Calculated properties

Q: What does DFT-PBEsol give for a random distribution of interstitial oxygen in IrSi (iridium silicide) (space group Pnma) (c = 12.0/100 per lattice site) (remark: a cell changed shape, which a film might not allow)?
A: The typical distance from O to the nearest O is 3.67 Å, the typical distance from O to the nearest Ir is 2.13 Å, the typical distance from O to the nearest Si is 1.68 Å, the typical distance from Ir to the nearest Ir is 2.80 Å, the typical distance from Ir to the nearest Si is 2.34 Å and the typical distance from Si to the nearest Si is 2.68 Å.

Task: estimate the PBE0-D3(BJ)/SMD//B3LYP-D4 with no outer waters result for the aqueous conversion of [Ti(H2NSO3)(OH)3(H2O)2] (distorted octahedral, singlet, ligand bound by 1 amide N) to [Ti(H2NSO3)(OH)3(H2O)] (octahedral, singlet, ligand bound by 1 amide N and 1 sulfuryl O) (balanced by liquid water; ligand, in any protonation state: sulfamate) (remark: not checked against measurements).
Answer: standard Gibbs energy change at 25 °C -7.5 kJ/mol

Task: estimate the RPBE on r2SCAN geometries result for Cu_Pt at the (111) intrinsic stacking fault in Pt (space group Fm-3m) (remark: not checked against measurements).
Answer: segregation energy (on the site nearest the fault plane, negative if bound) 0.027 eV and segregation energy (on the lowest site near the fault, negative if bound) -0.022 eV

Task: estimate the r2SCAN+rVV10//rev-vdW-DF2 result for the elementary step Mo(N(CH3)2)(ads) → Mo(ads) + N(CH3)2(ads) on the Mo(110) surface (remark: this method puts whole depositions too far uphill).
Answer: reaction energy (each species adsorbed separately) -0.15 eV

Q: What does hybrid DFT (HSE06) give for a pair made of F on the O site and Mg on the Ga site in monoclinic Ga2O3 (most stable geometry for each charge state) (remark: the supercell may bias an open shell's anisotropy; not checked against measurements)?
A: The slope of the formation energy with tensile biaxial strain in the (001) plane (charge +1, Fermi level at the valence band top) is -71 meV/% and the slope of the formation energy with tensile strain under uniaxial stress along [100] (charge +1, Fermi level at the valence band top) is -7 meV/%.

Task: estimate the CCSD(T)//ωB97X-D3(BJ) result for the gas-phase dissociative electron attachment e⁻ + HfI2 → HfI⁻ + I (remark: not checked against measurements; includes a large, rough spin-orbit shift).
Answer: thermochemical threshold energy at 0 K 2.87 eV

Q: What does scalar-relativistic r2SCAN give for an isolated pair of neutral Al and Sc atoms (lowest electronic state found, classical scattering by the repulsive part of the potential, Sc striking Al at rest, by laboratory energy) (remark: not checked against measurements)?
A: The nuclear stopping cross section (at 267 eV) is 405 eV Å², the nuclear stopping cross section (at 800 eV) is 656 eV Å², the nuclear stopping cross section (at 2666 eV) is 950 eV Å² and the nuclear stopping cross section (at 7999 eV) is 1250 eV Å².

Task: estimate the PBE0-D3(BJ)//ωB97X-D3(BJ) result for the gas-phase dissociative electron attachment e⁻ + MoCl2(OEt) → MoCl2 + OEt⁻ (remark: not checked against measurements).
Answer: thermochemical threshold energy at 0 K 2.27 eV

Task: estimate the r2SCAN ΔSCF on r2SCAN+rVV10 geometries result for a surface O atom (bonded to Si, and to Si of the adsorbate; 0.3 Å below the adsorbate-free surface's top heavy atom) beside the adsorbed product of the step O-Si(nPr)(OMe)2* + H → O-Si(OMe)2* + C3H8 (earlier: Si(nPr)(OMe)3 binds at O-H and loses OMe as MeOH) on OH-terminated α-cristobalite SiO2(101) bearing 4.9 single Si–OH groups per square nanometer (areal coverage of 0.61 per square nanometer) (remark: its lab check passed, but had no case like this; the product may have lower forms).
Answer: core-level O 1s binding energy (from the vacuum level of the adsorbate-free surface, calibrated to one measured line) 538.15 eV, core-level O 1s binding-energy shift (relative to the substrate's own line) 0.18 eV, initial-state part of the O 1s shift (relative to the substrate's own line) 0.32 eV and final-state (screening) part of the O 1s shift (relative to the substrate's own line) -0.14 eV

Q: What does HSE06 on r2SCAN geometries give for Lomer edge dislocation with an H interstitial in Ge (space group Fd-3m) (Burgers vector 1/2⟨110⟩, line along ⟨110⟩, glide plane (001), core structure: 5/7 ring, one defect per 16.1 Å of line) (remark: the same calculation in r2SCAN missed its lab check in Si; an electronic state is unsure; the crystal between the cell's cores is strongly sheared)?
A: The binding energy to the dislocation (positive if they attract, Fermi level 0.05 eV above the valence band) is 0.51 eV and the binding energy to the dislocation (positive if they attract, Fermi level 0.14 eV above the valence band) is 0.60 eV.

Task: estimate the PBEsol on HSE06 geometries result for interstitial C (charge +1; spin moment 1 μB; 4.3 Å into the 4H-SiC from the interface at the Si face (0001) of 4H-SiC; nearest its centre are C at 0.0 Å, C at 1.3 Å and Si at 1.8 Å) in a stack of SiO2 on the (0001) and (000-1) surfaces of 4H-SiC (remark: atoms' shifts narrowly missed their lab check; one small model of the interface).
Answer: initial-state C 1s binding-energy shift caused by the defect (one atom 1.3 Å from the defect's centre) 1.59 eV, initial-state Si 2p binding-energy shift caused by the defect (one atom 1.8 Å from the defect's centre) 0.18 eV, initial-state Si 2p binding-energy shift caused by the defect (one atom 1.9 Å from the defect's centre) 0.88 eV, initial-state Si 2p binding-energy shift caused by the defect (mean over 2 atoms 2.6 Å from the defect's centre) 0.51 eV, initial-state C 1s binding-energy shift caused by the defect (one atom 2.7 Å from the defect's centre) 0.14 eV and initial-state C 1s binding-energy shift caused by the defect (mean over 2 atoms 2.8 Å from the defect's centre) 0.55 eV

Task: estimate the ωB97M-V//ωB97X-D3(BJ) result for gaseous MnH(CO)5 (name: pentacarbonylhydridomanganese).
Answer: C 2p share of the extra electron's orbital in the relaxed anion 42 %, Mn 3d share of the extra electron's orbital in the relaxed anion 24 %, O 2p share of the extra electron's orbital in the relaxed anion 22 %, C 2s share of the extra electron's orbital in the relaxed anion 7 %, share of the extra electron's orbital in the relaxed anion that lies outside the free atoms' occupied shells 5 % and root-mean-square radius of the extra electron's orbital in the relaxed anion 2.0 Å

Task: estimate the HSE06 ΔSCF on r2SCAN+rVV10 geometries result for an F atom (in CF; bonded to C) of reacted CF2 (split into CF (on Al and N) and F (on Al)) on clean (10-10)-oriented AlN surface (areal coverage of 1.08 per square nanometer) (remark: its lab check passed, but had no case like this; other products may be lower).
Answer: core-level F 1s binding energy (from the vacuum level of the adsorbate-free surface, calibrated to one measured line) 690.92 eV

Q: What does hybrid DFT (HSE06) give for Mg on the In site in cubic In2O3 (charge 0, spin 1/2, on the In site with 6 O at a mean 2.19 Å, about C2 symmetry, nucleus: In with 6 O at 2.12 to 2.23 Å, 2.23 Å from the atom with the most spin, mean of 2 alike) (remark: a lower, rearranged state exists)?
A: The quadrupole coupling eQVzz/h of ¹¹⁵In is 139 MHz, the field-gradient asymmetry η is 0.78, the net spin on the atom (in its Voronoi cell) is -0.004 electrons, the net s spin on the atom (in its PAW sphere) is -0.002 electrons and the net p spin on the atom (in its PAW sphere) is -0.003 electrons.

Task: estimate the scalar-relativistic r2SCAN result for an isolated pair of neutral Mo and Ag atoms (lowest electronic state found, positive if the Ag end is positive).
Answer: dipole moment (0.3 Å apart) -2.33 D, dipole moment (0.35 Å apart) -6.23 D, dipole moment (0.4 Å apart) -1.81 D, dipole moment (0.45 Å apart) -1.97 D, dipole moment (0.5 Å apart) -3.02 D and dipole moment (0.6 Å apart) -4.18 D

Q: What does r2SCAN+rVV10 give for a slab model of the monoclinic Hf0.5Zr0.5O2 (-101) surface (P21/c, free-standing, 8 cation layers) (alternate-plane Hf/Zr ordering, ε_biaxial = -3%, bare surfaces) (remark: not checked against measurements)?
A: The mean bond length in cation layer 1 (counted from the surface, mean of both faces) is 2.076 Å, the mean bond length in cation layer 2 (counted from the surface, mean of both faces) is 2.123 Å, the mean bond length in cation layer 3 (counted from the surface, mean of both faces) is 2.122 Å and the mean bond length in cation layer 4 (counted from the surface, mean of both faces) is 2.119 Å.